Zn substituting for Hf near the a-HfO2/a-In3GaZn2O8 interface, within a-HfO2, 5.4 Å beyond interface 1, first shell of 6 O / DFT (r2SCAN) (remark: one site in one model; involves a charge at which the stack's own anions bond to each other; the same calculation in HSE06 missed its lab check) / transition level above valence band of amorphous In3GaZn2O8 (0/-2) 0.37 eV
O interstitial near the amorphous Al2O3/amorphous In3GaZn2O8 interface, depth of 1.5 Å in amorphous Al2O3 from interface 2, 2 O neighbor(s) in charge state +2, 2 Al and 1 Ga neighbor(s) in charge state -2 / hybrid DFT (HSE06) (remark: one site in one model; the defect moves or rebonds away from this site; its depth differs with its charge; this method missed its lab check) / transition level above valence band of amorphous In3GaZn2O8 (0/-2) 1.32 eV / transition level below conduction band of amorphous In3GaZn2O8 (0/-2) 0.95 eV / transition level above valence band of amorphous Al2O3 (0/-2) 1.75 eV / transition level below conduction band of amorphous Al2O3 (0/-2) 3.68 eV